* InGaZnO₄ in a low-density amorphous state at 5.24 g/cm³, O atom (bonded to 1 In, 2 Ga and 1 Zn; to 2 Ga and 1 Zn without the defect; 3.46 Å from the defect) at interstitial H (charge -1; as a hydroxyl; nearest metals Ga at 2.5 Å, In at 2.8 Å, Zn at 3.1 Å, Ga at 3.2 Å and Zn at 5.4 Å): LAK on r2SCAN geometries (remark: such values missed their lab check; a learned potential made the glass; it may ionize in a larger cell; metals trap two of the electrons, and in HSE06 such forms are almost never as stable as charge +1; includes a lasting rearrangement of the glass) C_Q(¹⁷O) -3.76 MHz